1. Sr$_3$FeWO$_7$ [I4mm]: TPSS maximum site-projected spin moment 3.514 μ_B
2. RbBaNiO3 [Cmce]: DFT-r2SCAN maximum site-projected spin moment 1.770 μ_B
3. MnS2 [Pa-3], on the lattice of MnSe2: DFT-HSE06 maximum site-projected spin moment 3.941 μ_B; vs observed: unstrained MnS2 (Pa-3): ordered moment 5 μB (for Mn, 4.2 K)
4. LiV6O15F [Amm2]: PBE+U maximum site-projected spin moment 0.000 μ_B
5. MgCoO$_2$ [P3m1]: DFT-PBEsol (remark: not the ground state) maximum site-projected spin moment 2.489 μ_B
6. Pb$_2$CoVO$_6$ [Pmm2]: DFT-PBEsol maximum site-projected spin moment 2.789 μ_B
7. K$_2$MnF$_4$ [I4/mmm], -1.5% strain applied along the [110] axis: PBEsol+U maximum site-projected spin moment 4.623 μ_B; vs observed: unstrained K2MnF4 (K2NiF4 type, I4/mmm): ordered moment 4.54 μB (single crystal, for Mn, 4.2 K, neutron scattering)
8. BiFe$_2$SbO$_6$ [Cm], (100) in-plane biaxial strain of -2%: PW91 maximum site-projected spin moment 3.820 μ_B
9. cubic KMnF$_3$: PBE+U maximum site-projected spin moment 4.505 μ_B; vs observed: ordered moment 5 μB (perovskite, for Mn)
10. K2FeTe2O6 [C2/m]: DFT-r2SCAN maximum site-projected spin moment 3.650 μ_B
11. BaMg2V2O8 [R-3]: DFT-r2SCAN maximum site-projected spin moment 0.000 μ_B
12. ZrVO4 [Pmc21], on the lattice of TiVO4: HSEsol maximum site-projected spin moment 0.754 μ_B
13. Ag$_2$MnNiO$_4$ [C2/c]: PBE+U maximum site-projected spin moment 3.910 μ_B
14. FeSi [Fm$\bar{3}$m]: DFT-HSE06 (remark: not the ground state) maximum site-projected spin moment 2.917 μ_B
15. NiPSe$_3$ [R3], (0001) in-plane biaxial strain of -0.75%: TASK maximum site-projected spin moment 1.381 μ_B
16. CoNi$_2$WO$_6$ [R3], under 4 GPa pressure: HSE03 maximum site-projected spin moment 2.653 μ_B